Compound	Symmetry	System	Functional	Remark	Result
RhSi	Pnma	iridium replacing silicon (Ir_Si), rich limits from the elemental reference phases or the onset of spontaneous vacancy formation, neglecting secondary compound phases	r²SCAN	not checked against measurements; may not be converged with the cell's size	solution energy of Ir under Rh-rich conditions, relative to bulk Ir 2.05 eV; solution energy of Ir under Si-rich conditions, relative to bulk Ir 3.74 eV
a-InGaZnO (In:Ga:Zn = 1:3:6)	-	O atom (bonded to 2 Ga and 1 Zn; 2.06 Å from the defect) at an O vacancy (charge +2; the missing O was bonded to 1 In, 1 Ga and 2 Zn; nearest metals Ga at 2.2 Å, Zn at 2.2 Å, Zn at 2.3 Å, In at 2.5 Å and Zn at 2.9 Å)	HSE06 on r2SCAN geometries	such values missed their lab check; a learned potential made the glass	NQCC C_Q for ¹⁷O 5.13 MHz